compound & space group & case & functional & result \\
\hline
W$_4$TiTa & #12 & ε_[010] = -0.8%, uniaxial & DFT (PBEsol) & density of states within about 0.2 eV of the Fermi level 0.645 states/eV per atom; energy relative to the unstrained cell 1.142 meV/atom; uniaxial stress, positive in tension -2.779 GPa \\
ordered Mg$_{0.5}$Zn$_{0.5}$HfPt$_2$ & #166 & - & DFT (r2SCAN) & density of states within about 0.2 eV of the Fermi level 0.459 states/eV per atom \\
AlNi$_2$ & #139 & - & LAK & density of states within about 0.2 eV of the Fermi level 0.655 states/eV per atom; mean Fermi velocity 3.852 10⁵ m/s \\
CrB-type LaGa & Cmcm & - & HISS & density of states within about 0.2 eV of the Fermi level 0.517 states/eV per atom; mean Fermi velocity 2.653 10⁵ m/s \\
ordered Sr$_{0.5}$Ca$_{0.5}$AuAl & #164 & - & DFT (r2SCAN) & density of states within about 0.2 eV of the Fermi level 0.554 states/eV per atom \\
Ca4RhAl3 & Pmm2 & on the lattice of Ca4RhGa3 & AM05 & density of states within about 0.2 eV of the Fermi level 0.623 states/eV per atom \\
Al$_5$CoPt$_4$ & #123 & - & DFT (PBEsol) & density of states within about 0.2 eV of the Fermi level 0.381 states/eV per atom; spin polarisation near the Fermi level 1.83 %; shear modulus (Hill average) 41.67 GPa; Young's modulus (Hill average) 116.8 GPa; elastic constant C11 208.2 GPa; elastic constant C12 184.6 GPa \\
HfZrNi4Si4 & Cmmm & - & DFT (r2SCAN) & density of states within about 0.2 eV of the Fermi level 0.542 states/eV per atom \\
In$_3$PdIrTi$_3$ & #174 & - & DFT-LDA & density of states within about 0.2 eV of the Fermi level 0.802 states/eV per atom \\
FeZr$_3$Hf$_3$Sb$_2$ & #189 & - & HSE03+SOC & density of states within about 0.2 eV of the Fermi level 0.681 states/eV per atom \\
Al$_3$Ti$_2$Hf$_2$ & #191 & - & DFT-LDA & density of states within about 0.2 eV of the Fermi level 0.529 states/eV per atom \\
MnFeRhGe & F-43m & - & WC & density of states within about 0.2 eV of the Fermi level 0.619 states/eV per atom; mean Fermi velocity 1.806 10⁵ m/s; spin polarisation near the Fermi level 89.30 %; largest spin moment on one atom 2.900 μB \\
Pt$_4$Co$_2$Cu$_2$Fe & #8 & - & DFT (r2SCAN) & density of states within about 0.2 eV of the Fermi level 0.568 states/eV per atom; spin polarisation near the Fermi level -48.37 %; largest spin moment on one atom 3.261 μB \\
BeHgP & #194 & constrained to the NaBeP lattice & DFT-LDA & density of states within about 0.2 eV of the Fermi level 0.273 states/eV per atom \\
ordered Hf$_{0.5}$Ti$_{0.5}$RuN & #6 & - & WC & density of states within about 0.2 eV of the Fermi level 0.432 states/eV per atom \\
ThSi2-type YSi2 & I41/amd & - & DFT-LDA & density of states within about 0.2 eV of the Fermi level 0.437 states/eV per atom \\